Simulation summary

[DFT-r2SCAN] trigonal Cd2CsRbAs2 (space group P-3m1): volume = 33.8 Å³ per atom
[PET-MAD-S 1.6+D3(BJ) (machine-learned potential)] AuPS2 (space group Cm): volume = 21.8 Å³ per atom
[GAM] tetragonal Pt2W (space group I4/mmm): Drude plasma energy (mean over directions) = 2.223 eV, Drude plasma energy (in the basal plane) = 2.363 eV, Drude plasma energy (along c) = 1.911 eV, resistivity times mean free path, ρλ (mean over directions) = 30.98 10⁻¹⁶ Ω m², resistivity times mean free path, ρλ (in the basal plane) = 29.39 10⁻¹⁶ Ω m², resistivity times mean free path, ρλ (along c) = 34.72 10⁻¹⁶ Ω m²
[DFT-HSE06] orthorhombic GaNbO4 (gallium niobate) (space group Pnc2): computed smallest direct gap = 4.809 eV
[WC] SrTiF6 (space group Fm-3m) (remark: doubtful): hole mass (harmonic mean over directions) = 6.375 m_e
[DFT-r2SCAN] rhombohedral Cd3BeS2Se2 (space group R3m): mean electron mass = 0.16 electron masses
[DFT (LDA)] rhombohedral YCd2AsO6 (space group R3): volume = 11.8 Å³ per atom
[DFT-r2SCAN] orthorhombic Al3PAsSb (space group C222): energy of formation = -0.49 eV per atom